Computed values

AlCuIrNb (F4̄3m); PBEsol+DMFT; largest lasting moment of a d shell in the paramagnet: 0.054 μB; largest instantaneous moment of a d shell: 1.707 μB; mass enhancement of the quasiparticles: 1.067
MoTaN₂ (Pmn2₁); PBEsol; volume: 12.2 Å³/atom
TiVNb2O8 (Immm); r2SCAN (remark: doubtful: the cell and its end members may not have kept one structure); energy of mixing from VNbO4 and TiNbO4 in the Cmm2 structure: -20.83 meV/atom
Pb5C2Ge3 (Cm); LDA; density of states within about 0.2 eV of the Fermi level: 0.098 states/eV per atom
B₄SbAs₃ (P4̄3m); HLE17; calculated band gap: 1.68 eV
Mg₄CsAs₃ (P4/mmm); r2SCAN; lattice constant a: 4.470 Å; lattice constant c: 10.82 Å; density: 3.494 g/cm³; mean distance to the nearest neighbour: 2.797 Å
Ge₅Se₄Te (I4/mmm); r2SCAN; formation energy: -0.09 eV/atom
ZnMnIn₂F₆ (Fm3̄m), -2% equibiaxial strain in (110); MACE-MPA-0 (machine-learned potential); volume: 15.2 Å³/atom
Nb4Au (I4/m); HSE06; formation energy: -0.05 eV/atom
AlTi₂N (R3̄m); r2SCAN; density: 4.307 g/cm³; mean distance to the nearest neighbour: 2.269 Å; lattice constant a: 2.974 Å; lattice constant c: 20.65 Å; shortest distance from Al to another atom: 2.851 Å; vs observed: AlTi2N (P63/mmc): density 4.31 g/cm³ (ceramic)
PbAgLiF₆ (P312); AM05; volume: 14.7 Å³/atom
GaSnCsF₆ (P1), -1.2% [001] uniaxial strain; HSE06; volume: 19.1 Å³/atom
InNaRb₂Br₄ (P2/m); PBEsol (remark: without LO-TO splitting); highest zone-center phonon frequency: 125 cm-1
CoKO₂ (P4/nmm), +2% equibiaxial strain in (001); r2SCAN (remark: not the ground state); net magnetic moment: 1.00 μB/atom
Zr₇HfSi₄ (Amm2); PET-MAD-S 1.6 (machine-learned potential); volume: 19.5 Å³/atom
Hf8Pd (I4/mmm); r2SCAN; lowest optical phonon at the zone centre (negative if imaginary): 37.77 cm⁻¹
2H-CuYO₂; GW (G0W0@r2SCAN); calculated band gap: 3.65 eV; vs observed: CuYO2 (phase not stated): optical gap 3.5 eV
MoBr6 (R-3), at 4 GPa; LDA; lowest optical phonon at the zone centre (negative if imaginary): 67.56 cm⁻¹
AgPdCa₂P₂ (P6̄m2); SCAN; volume: 20.2 Å³/atom
ReWS₃Se (P3m1); rVV10; density of states within about 0.2 eV of the Fermi level: 0.479 states/eV per atom; shear modulus (Hill average): 31.18 GPa; Young's modulus (Hill average): 77.94 GPa; elastic constant C11: 165.5 GPa; elastic constant C12: 25.96 GPa; elastic constant C13: 23.18 GPa
Pd₆Mg₄SbAs (C2/m); r2SCAN; formation energy: -0.62 eV/atom
SnTaNbO6 (Cm), -0.5% biaxial strain in the (001) plane; r2SCAN (remark: without LO-TO splitting); highest zone-center phonon frequency: 854 cm-1
In₃ZnAl₂Pt₃Ba₃ (Cm); r2SCAN; formation energy: -0.72 eV/atom
Te₄AsP₃Se₂ (Cm); rVV10 (remark: doubtful: the cell and its end members may not have kept one structure); energy of mixing from Te2As2Se and Te2P2Se in the R-3m structure: -2.739 meV/atom
Zn₂Co₂Ge (P3̄m1), -2.4% [112̄0] uniaxial strain; LDA; lowest optical phonon at the zone centre (negative if imaginary): 121.6 cm⁻¹
AuMoZr₂ (Fm3̄m); LDA; formation energy: -0.30 eV/atom
Al4Sb3As (P21); HSE03; calculated band gap: 0.29 eV
Cu₂AgIr (Pmm2); PBEsol; phonon-limited resistivity at 300 K: 19.0 μΩ cm
ilmenite-type ZnGeO₃ (R3̄), -1.2% equibiaxial strain in (0001); LDA+U; calculated smallest direct gap: 2.980 eV
Al₃P₂As (I4̄m2), +1% equibiaxial strain in (001); HSE06; calculated smallest direct gap: 2.584 eV
bct Si (I4/mmm), +1.5% [001] uniaxial strain; WC (remark: doubtful: the gap is so narrow that the bands may be crossed or inverted); calculated band gap: 0.08 eV; vs observed: unstrained Si (crystalline, Fd-3m): band gap 1.1 eV
AuCo₂MnN (P4/mmm); r2SCAN; density: 10.91 g/cm³; mean distance to the nearest neighbour: 2.090 Å; lattice constant a: 3.836 Å; lattice constant c: 3.969 Å; mean distance from the Au site to its 12 nearest neighbours: 2.744 Å